1. amorphous In-Zn-O with In:Zn = 2:1, In atom (bonded to 5 O and 1 H; to 4 O without the defect; 1.89 Å from the defect) at an O vacancy holding two H (charge 0; as two H on metals; the missing O was bonded to 2 In and 2 Zn; nearest metals Zn at 2.1 Å, In at 2.3 Å, In at 2.5 Å, In at 3.0 Å and Zn at 3.3 Å): LAK on r2SCAN geometries (remark: such values missed their lab check, which had only other elements; a learned potential made the glass; includes a lasting rearrangement of the glass) ¹¹⁵In quadrupole coupling C_Q (eQV_zz/h) -174 MHz
2. amorphous In-Ga oxide (In:Ga = 2:1), In atom (bonded to 6 O; 3.99 Å from the defect) at an O vacancy (charge +2; the missing O was bonded to 4 In; nearest metals In at 2.3 Å, In at 2.3 Å, In at 2.5 Å, In at 2.7 Å and Ga at 3.8 Å): DFT (r2SCAN) (remark: such values missed their lab check, which had only other elements; a learned potential made the glass) ¹¹⁵In quadrupole coupling C_Q (eQV_zz/h) -76 MHz, EFG asymmetry parameter η 0.45
3. amorphous In-Zn-O with In:Zn = 5:1, In atom (bonded to 5 O at 2.00 to 2.47 Å), sample 5, generated by quenching, no defect introduced: DFT (r2SCAN) (remark: such values missed their lab check, which had only other elements; a learned potential made the glass) ¹¹⁵In quadrupole coupling C_Q (eQV_zz/h) 255 MHz, EFG asymmetry parameter η 0.64
4. In-Ga-Zn oxide (amorphous, 4:1:1 metal atomic ratio), In atom (bonded to 5 O at 2.07 to 2.21 Å), sample 5, generated by quenching, no defect introduced: DFT (r2SCAN) (remark: such values missed their lab check, which had only other elements; a learned potential made the glass) ¹¹⁵In quadrupole coupling C_Q (eQV_zz/h) 237 MHz, EFG asymmetry parameter η 0.36